1. Ca3MoO6 (R-3), interstitial Ag: r2SCAN, against HSE06's band edges EC − ED 0.52 eV, energy separation between the deepest defect level and the nearest band edge 1.50 eV
2. Al₃₁NiO₄₈ (P1, triclinic): HSE06 calculated E_gap 2.35 eV
3. BiAl₂Sb (I-42d, tetragonal): r2SCAN+rVV10 Eb (hydrogenic donor) 4.7 meV, hydrogenic donor radius 113.9 Å, static dielectric constant for point-charge screening 13.4
4. CrGe₂ (P6₂22, hexagonal): PBEsol E_f 0.00 eV per atom